Calculated properties

gas-phase ion-pair formation e⁻ + PtMe(cod) → PtMe⁻ + cod⁺ + e⁻, cod: 1,5-cyclooctadiene by r2SCAN-D4//ωB97X-D3(BJ) (remark: not checked against measurements) => thermochemical threshold Eth(0 K) 9.20 eV
the gas-phase dissociative ionization e⁻ + AlCl2(NHtBu) → AlCl(NHtBu)⁺ (rearranged) + Cl + 2 e⁻ by ωB97M-V//ωB97X-D3(BJ) (remark: not checked against measurements) => thermochemical threshold Eth(0 K) 11.58 eV
gas-phase ion-pair formation e⁻ + Zr(NEtMe)3 → Zr(NEtMe)2⁺ (rearranged) + NEtMe⁻ + e⁻ by r2SCAN-D4//ωB97X-D3(BJ) (remark: not checked against measurements) => thermochemical threshold Eth(0 K) 8.15 eV
the gas-phase dissociative ionization e⁻ + SbH2(NEtMe) → SbH2⁺ + NEtMe + 2 e⁻ by CCSD(T)//ωB97X-D3(BJ) (remark: not checked against measurements) => thermochemical threshold Eth(0 K) 10.65 eV
appearance of Br⁺ from gaseous PtBr2(CO)2 under electron impact (co-products: PtBr(CO)2 + 2 e⁻) by r2SCAN-D4//ωB97X-D3(BJ) (remark: not checked against measurements) => thermochemical threshold Eth(0 K) 14.70 eV
the gas-phase dissociative electron attachment e⁻ + Cu(O2CH)2 → Cu(O2CH)⁻ (rearranged) + O2CH by PBE0-D3(BJ)//ωB97X-D3(BJ) (remark: not checked against measurements) => thermochemical threshold Eth(0 K) 2.26 eV
ion-pair production in the gas phase (e + Sn(SiCl3)Cl3 → Sn(SiCl3)Cl2⁺ + Cl⁻ + e) by ωB97M-V//ωB97X-D3(BJ) (remark: not checked against measurements) => thermochemical threshold Eth(0 K) 7.82 eV
gas-phase ion-pair formation e⁻ + MoCl(NMe2) → Mo(NMe2)⁺ + Cl⁻ + e⁻ by PBE0-D3(BJ)//ωB97X-D3(BJ) (remark: not checked against measurements) => thermochemical threshold Eth(0 K) 7.13 eV
gas-phase dissociative ionization e⁻ + n-C4H10 → nBu⁺ (rearranged) + H + 2 e⁻, parent molecule: butane by ωB97M-V//ωB97X-D3(BJ) => thermochemical threshold Eth(0 K) 11.23 eV
dissociative electron ionisation of an isolated NiF(OH) molecule into Ni(OH)⁺, atomic fluorine and 2 outgoing electrons by r2SCAN-D4//ωB97X-D3(BJ) (remark: not checked against measurements) => thermochemical threshold Eth(0 K) 13.63 eV
the gas-phase dissociative ionization e⁻ + AlH(SMe) → Al(SMe) + H⁺ + 2 e⁻ by r2SCAN-D4//ωB97X-D3(BJ) (remark: not checked against measurements) => thermochemical threshold Eth(0 K) 15.65 eV
electron-induced fragmentation of gas-phase SnF into F⁺, a neutral tin atom and 2 outgoing electrons by CCSD(T)//ωB97X-D3(BJ) (remark: not checked against measurements; an atom's spin-orbit lowering may be too small) => thermochemical threshold Eth(0 K) 22.22 eV
gas-phase dissociative ionization e⁻ + InMe(NH2) → InMe + NH2⁺ + 2 e⁻ by r2SCAN-D4//ωB97X-D3(BJ) (remark: not checked against measurements) => thermochemical threshold Eth(0 K) 12.75 eV
the gas-phase ion-pair formation e⁻ + MoCl5(NHMe) → MoCl4(NHMe)⁺ + Cl⁻ + e⁻ by B2GP-PLYP-D3(BJ)//ωB97X-D3(BJ) (remark: not checked against measurements) => thermochemical threshold Eth(0 K) 6.48 eV
gas-phase ion-pair formation e⁻ + (CH2SiCl2)2 → C2H4Cl3Si2⁺ (SMILES Cl[Si]1C[Si](Cl)(Cl)C1) (rearranged) + Cl⁻ + e⁻, parent molecule: 1,1,3,3-tetrachloro-1,3-disilacyclobutane by PBE0-D3(BJ)//ωB97X-D3(BJ) (remark: not checked against measurements) => thermochemical threshold Eth(0 K) 8.34 eV
the gas-phase dissociative electron attachment e⁻ + RuF4 → RuF3 + F⁻ by PBE0-D3(BJ)//ωB97X-D3(BJ) (remark: not checked against measurements) => thermochemical threshold Eth(0 K) 0.24 eV
gas-phase ion-pair formation e⁻ + InMe(SiH3) → InMe⁺ + SiH3⁻ + e⁻ by B2GP-PLYP-D3(BJ)//ωB97X-D3(BJ) (remark: not checked against measurements) => thermochemical threshold Eth(0 K) 7.14 eV
gas-phase dissociative ionization e⁻ + IrMe(CO)2 → IrMe(CO) + CO⁺ + 2 e⁻ by CCSD(T)//ωB97X-D3(BJ) (remark: not checked against measurements) => thermochemical threshold Eth(0 K) 15.89 eV
the gas-phase dissociative electron attachment e⁻ + GeOI2 → GeI2 + O⁻ by PBE0-D3(BJ)//ωB97X-D3(BJ) (remark: not checked against measurements) => thermochemical threshold Eth(0 K) 2.04 eV
the gas-phase dissociative ionization e⁻ + CHFBr → CHBr⁺ + F + 2 e⁻ by PBE0-D3(BJ)//ωB97X-D3(BJ) (remark: not checked against measurements) => thermochemical threshold Eth(0 K) 13.87 eV
gas-phase dissociative electron attachment e⁻ + SnMe(OH) → Sn(OH)⁻ + CH3 by B2GP-PLYP-D3(BJ)//ωB97X-D3(BJ) (remark: not checked against measurements) => thermochemical threshold Eth(0 K) 1.63 eV
the gas-phase dissociative electron attachment e⁻ + WOCl3 → WOCl2⁻ + Cl by B2GP-PLYP-D3(BJ)//ωB97X-D3(BJ) (remark: not checked against measurements) => thermochemical threshold Eth(0 K) 1.89 eV
the gas-phase dissociative ionization e⁻ + ZrCp2Me → ZrCp2⁺ + CH3 + 2 e⁻ by PBE0-D3(BJ)//ωB97X-D3(BJ) (remark: not checked against measurements) => thermochemical threshold Eth(0 K) 8.03 eV
gas-phase dissociative ionization e⁻ + Hf(NMe2)3(OEt) → Hf(NMe2)3 + OEt⁺ (rearranged) + 2 e⁻ by r2SCAN-D4//ωB97X-D3(BJ) (remark: not checked against measurements) => thermochemical threshold Eth(0 K) 11.46 eV
the gas-phase dissociative ionization e⁻ + ZrMe3 → ZrMe2 + CH3⁺ + 2 e⁻ by ωB97M-V//ωB97X-D3(BJ) (remark: not checked against measurements; a ground state's spin is unsure) => thermochemical threshold Eth(0 K) 12.95 eV
gas-phase dissociative electron attachment e⁻ + MoO2Cl(NEtMe) → MoO2(NEtMe) + Cl⁻ by ωB97M-V//ωB97X-D3(BJ) (remark: not checked against measurements) => thermochemical threshold Eth(0 K) 0.66 eV
gas-phase dissociative electron attachment e⁻ + CH2(SiMe3)2 → (CH3)3SiCH2Si(CH2)(CH3)2⁻ + H, parent molecule: bis(trimethylsilyl)methane by CCSD(T)//ωB97X-D3(BJ) (remark: not checked against measurements) => thermochemical threshold Eth(0 K) 3.17 eV
appearance of F⁺ from gaseous CF3OCF3 under electron impact (co-products: CF3OCF2 + 2 e⁻), parent molecule: bis(trifluoromethyl) ether by B2GP-PLYP-D3(BJ)//ωB97X-D3(BJ) (remark: this method's mean absolute error is over its lab check's limit) => thermochemical threshold Eth(0 K) 22.63 eV
gas-phase dissociative ionization e⁻ + AlH2(tBu) → AlH2⁺ + tBu + 2 e⁻ by r2SCAN-D4//ωB97X-D3(BJ) (remark: not checked against measurements) => thermochemical threshold Eth(0 K) 9.83 eV
gas-phase dissociative electron attachment e⁻ + Si(O)Me → SiMe⁻ + O by CCSD(T)//ωB97X-D3(BJ) (remark: not checked against measurements) => thermochemical threshold Eth(0 K) 5.23 eV
gas-phase dissociative ionization e⁻ + Mo(CO)3(PMe3) → Mo(CO)3⁺ + PMe3 + 2 e⁻ by B2GP-PLYP-D3(BJ)//ωB97X-D3(BJ) (remark: not checked against measurements) => thermochemical threshold Eth(0 K) 10.25 eV
Cl atom elimination from CrCl4 upon gas-phase electron capture to leave the CrCl3⁻ anion by r2SCAN-D4//ωB97X-D3(BJ) (remark: not checked against measurements) => thermochemical threshold Eth(0 K) -0.31 eV